monoclinic Zn₄Cd₂Mg₂Te₃Se₅ (#6) was studied in r²SCAN, where its energy of formation equals -0.8 eV per atom.